[GGA-PBEsol] LaPd2Cd [R-3m]: resistivity times mean free path, ρλ (mean over directions) = 13.37 10⁻¹⁶ Ω m², resistivity times mean free path, ρλ (in the basal plane) = 10.90 10⁻¹⁶ Ω m², resistivity times mean free path, ρλ (along c) = 24.44 10⁻¹⁶ Ω m², Poisson's ratio (Hill average) = 0.343, longitudinal speed of sound in a polycrystal = 3.615 km/s, transverse speed of sound in a polycrystal = 1.768 km/s
[GGA-PBEsol] WPtNi2 [I-4m2]: resistivity times mean free path, ρλ (mean over directions) = 11.43 10⁻¹⁶ Ω m², resistivity times mean free path, ρλ (in the basal plane) = 8.835 10⁻¹⁶ Ω m², resistivity times mean free path, ρλ (along c) = 27.73 10⁻¹⁶ Ω m², Poisson's ratio (Hill average) = 0.327, longitudinal speed of sound in a polycrystal = 5.239 km/s, transverse speed of sound in a polycrystal = 2.654 km/s
[GGA-PBEsol] YPdGe2 [R-3m, No. 166]: resistivity times mean free path, ρλ (mean over directions) = 15.91 10⁻¹⁶ Ω m², resistivity times mean free path, ρλ (in the basal plane) = 16.80 10⁻¹⁶ Ω m², resistivity times mean free path, ρλ (along c) = 14.37 10⁻¹⁶ Ω m², Poisson's ratio (Hill average) = 0.344, longitudinal speed of sound in a polycrystal = 4.530 km/s, transverse speed of sound in a polycrystal = 2.206 km/s
[GGA-PBEsol] NiCu2Al [I4/mmm]: resistivity times mean free path, ρλ (mean over directions) = 7.134 10⁻¹⁶ Ω m², resistivity times mean free path, ρλ (in the basal plane) = 7.556 10⁻¹⁶ Ω m², resistivity times mean free path, ρλ (along c) = 6.417 10⁻¹⁶ Ω m², Poisson's ratio (Hill average) = 0.348
[GGA-PBEsol] MgAuCu2 [I4/mmm, No. 139]: resistivity times mean free path, ρλ (mean over directions) = 8.288 10⁻¹⁶ Ω m², resistivity times mean free path, ρλ (in the basal plane) = 9.046 10⁻¹⁶ Ω m², resistivity times mean free path, ρλ (along c) = 7.097 10⁻¹⁶ Ω m², Poisson's ratio (Hill average) = 0.335, longitudinal speed of sound in a polycrystal = 4.255 km/s, transverse speed of sound in a polycrystal = 2.119 km/s
[GGA-PBEsol] ZrZn2Ge [P4/mmm, No. 123]: resistivity times mean free path, ρλ (mean over directions) = 12.61 10⁻¹⁶ Ω m², resistivity times mean free path, ρλ (in the basal plane) = 12.06 10⁻¹⁶ Ω m², resistivity times mean free path, ρλ (along c) = 13.85 10⁻¹⁶ Ω m², Poisson's ratio (Hill average) = 0.265, longitudinal speed of sound in a polycrystal = 5.117 km/s, transverse speed of sound in a polycrystal = 2.895 km/s
[GGA-PBEsol] TiRh2Pd [P4/mmm, No. 123]: resistivity times mean free path, ρλ (mean over directions) = 8.290 10⁻¹⁶ Ω m², resistivity times mean free path, ρλ (in the basal plane) = 7.914 10⁻¹⁶ Ω m², resistivity times mean free path, ρλ (along c) = 9.159 10⁻¹⁶ Ω m², Poisson's ratio (Hill average) = 0.270, longitudinal speed of sound in a polycrystal = 6.246 km/s, transverse speed of sound in a polycrystal = 3.504 km/s
[GGA-PBEsol] WRu2Cu [P4/mmm, No. 123]: resistivity times mean free path, ρλ (mean over directions) = 5.505 10⁻¹⁶ Ω m², resistivity times mean free path, ρλ (in the basal plane) = 4.800 10⁻¹⁶ Ω m², resistivity times mean free path, ρλ (along c) = 7.798 10⁻¹⁶ Ω m², Poisson's ratio (Hill average) = 0.334, longitudinal speed of sound in a polycrystal = 5.384 km/s, transverse speed of sound in a polycrystal = 2.687 km/s
[r²SCAN] Rh2Cu3 [R-3m, No. 166]: resistivity times mean free path, ρλ (mean over directions) = 9.296 10⁻¹⁶ Ω m², resistivity times mean free path, ρλ (in the basal plane) = 10.24 10⁻¹⁶ Ω m², resistivity times mean free path, ρλ (along c) = 7.842 10⁻¹⁶ Ω m²
[GGA-PBEsol] MoRu2Co [P4/mmm, No. 123], using the TaRu2Co cell parameters: resistivity times mean free path, ρλ (mean over directions) = 7.067 10⁻¹⁶ Ω m², resistivity times mean free path, ρλ (in the basal plane) = 6.693 10⁻¹⁶ Ω m², resistivity times mean free path, ρλ (along c) = 7.955 10⁻¹⁶ Ω m²
[GGA-PBEsol] Sr2NiGe [R3m, No. 160]: resistivity times mean free path, ρλ (mean over directions) = 26.65 10⁻¹⁶ Ω m², resistivity times mean free path, ρλ (in the basal plane) = 19.60 10⁻¹⁶ Ω m², resistivity times mean free path, ρλ (along c) = 95.13 10⁻¹⁶ Ω m², Poisson's ratio (Hill average) = 0.315
[r²SCAN] MgRh2B2 [I4/mmm, No. 139], using the MgCo2B2 cell parameters (remark: doubtful: two programs disagree under PBEsol): resistivity times mean free path, ρλ (mean over directions) = 15.73 10⁻¹⁶ Ω m², resistivity times mean free path, ρλ (in the basal plane) = 12.97 10⁻¹⁶ Ω m²
[GGA-PBEsol] HfZrInGa [P4mm, No. 99]: resistivity times mean free path, ρλ (mean over directions) = 12.04 10⁻¹⁶ Ω m², resistivity times mean free path, ρλ (in the basal plane) = 9.080 10⁻¹⁶ Ω m², resistivity times mean free path, ρλ (along c) = 34.66 10⁻¹⁶ Ω m², Poisson's ratio (Hill average) = 0.286, longitudinal speed of sound in a polycrystal = 4.388 km/s, transverse speed of sound in a polycrystal = 2.400 km/s
[GGA-PBEsol] ZrRuAg2 [I4/mmm, No. 139]: resistivity times mean free path, ρλ (mean over directions) = 22.13 10⁻¹⁶ Ω m², resistivity times mean free path, ρλ (in the basal plane) = 27.45 10⁻¹⁶ Ω m², resistivity times mean free path, ρλ (along c) = 15.95 10⁻¹⁶ Ω m², Poisson's ratio (Hill average) = 0.336
[GGA-PBEsol] ScCuAg [I4mm, No. 107]: resistivity times mean free path, ρλ (mean over directions) = 14.75 10⁻¹⁶ Ω m², resistivity times mean free path, ρλ (in the basal plane) = 14.31 10⁻¹⁶ Ω m², resistivity times mean free path, ρλ (along c) = 15.72 10⁻¹⁶ Ω m², Poisson's ratio (Hill average) = 0.321
[GGA-PBEsol] YZrP2 [R-3m, No. 166]: resistivity times mean free path, ρλ (mean over directions) = 13.99 10⁻¹⁶ Ω m², resistivity times mean free path, ρλ (in the basal plane) = 13.83 10⁻¹⁶ Ω m², resistivity times mean free path, ρλ (along c) = 14.32 10⁻¹⁶ Ω m², Poisson's ratio (Hill average) = 0.243, longitudinal speed of sound in a polycrystal = 6.501 km/s, transverse speed of sound in a polycrystal = 3.787 km/s
[GGA-PBEsol] PdPtSb [F-43m]: resistivity times mean free path, ρλ (mean over directions) = 8.509 10⁻¹⁶ Ω m²
[GGA-PBEsol] BaPdSb [P-6m2]: resistivity times mean free path, ρλ (mean over directions) = 17.93 10⁻¹⁶ Ω m², resistivity times mean free path, ρλ (in the basal plane) = 13.26 10⁻¹⁶ Ω m², resistivity times mean free path, ρλ (along c) = 60.71 10⁻¹⁶ Ω m², Poisson's ratio (Hill average) = 0.342, longitudinal speed of sound in a polycrystal = 3.488 km/s, transverse speed of sound in a polycrystal = 1.711 km/s
[GGA-PBEsol] ScTaP2 [P4/mmm, No. 123]: resistivity times mean free path, ρλ (mean over directions) = 9.055 10⁻¹⁶ Ω m², resistivity times mean free path, ρλ (in the basal plane) = 9.328 10⁻¹⁶ Ω m², resistivity times mean free path, ρλ (along c) = 8.553 10⁻¹⁶ Ω m², Poisson's ratio (Hill average) = 0.268, longitudinal speed of sound in a polycrystal = 6.009 km/s, transverse speed of sound in a polycrystal = 3.382 km/s
[GGA-PBEsol] Zr2WRh [P4/mmm, No. 123]: resistivity times mean free path, ρλ (mean over directions) = 11.32 10⁻¹⁶ Ω m², resistivity times mean free path, ρλ (in the basal plane) = 10.39 10⁻¹⁶ Ω m², resistivity times mean free path, ρλ (along c) = 13.80 10⁻¹⁶ Ω m², Poisson's ratio (Hill average) = 0.350, longitudinal speed of sound in a polycrystal = 4.883 km/s, transverse speed of sound in a polycrystal = 2.346 km/s
[GGA-PBEsol] La2SbTe [P4/mmm]: resistivity times mean free path, ρλ (mean over directions) = 22.48 10⁻¹⁶ Ω m², resistivity times mean free path, ρλ (in the basal plane) = 22.48 10⁻¹⁶ Ω m², resistivity times mean free path, ρλ (along c) = 22.47 10⁻¹⁶ Ω m², Poisson's ratio (Hill average) = 0.281, longitudinal speed of sound in a polycrystal = 3.926 km/s, transverse speed of sound in a polycrystal = 2.167 km/s
[GGA-PBEsol] WCu2Al [P4mm]: resistivity times mean free path, ρλ (mean over directions) = 12.14 10⁻¹⁶ Ω m², resistivity times mean free path, ρλ (in the basal plane) = 10.69 10⁻¹⁶ Ω m², resistivity times mean free path, ρλ (along c) = 16.64 10⁻¹⁶ Ω m², Poisson's ratio (Hill average) = 0.322, longitudinal speed of sound in a polycrystal = 5.185 km/s, transverse speed of sound in a polycrystal = 2.656 km/s
[optB88-vdW] CaRhN [P4/mmm, No. 123]: resistivity times mean free path, ρλ (mean over directions) = 10.15 10⁻¹⁶ Ω m², resistivity times mean free path, ρλ (in the basal plane) = 33.93 10⁻¹⁶ Ω m², resistivity times mean free path, ρλ (along c) = 4.228 10⁻¹⁶ Ω m², Poisson's ratio (Hill average) = 0.319
[GGA-PBEsol] ZrIr2Pt [P4/mmm, No. 123]: resistivity times mean free path, ρλ (mean over directions) = 10.59 10⁻¹⁶ Ω m², resistivity times mean free path, ρλ (in the basal plane) = 9.768 10⁻¹⁶ Ω m², resistivity times mean free path, ρλ (along c) = 12.74 10⁻¹⁶ Ω m², Poisson's ratio (Hill average) = 0.253, longitudinal speed of sound in a polycrystal = 5.300 km/s, transverse speed of sound in a polycrystal = 3.048 km/s